- rock-salt gadolinium monosulfide: MACE-MPA-0 (machine-learned potential) volume 22 Å³/atom